First-principles data

HSE06 with spin–orbit coupling run on Al0.625Ga0.375P0.625Sb0.375/In0.3125Ga0.6875As0.9375P0.0625 heterostructure, (110) orientation, at the in-plane lattice constant of GaAs finished: electron barrier from the first layer into the second = -0.238 eV, hole barrier from the first layer into the second = -0.176 eV, theoretical first layer's gap = 1.383 eV, theoretical second layer's gap = 0.968 eV